half-Heusler ScRhTe, under biaxial strain of +2.25% in the (001) plane; PET-MAD-S 1.6+D3(BJ) (machine-learned potential); lowest optical phonon frequency at Γ (imaginary shown as negative) 168.1 cm⁻¹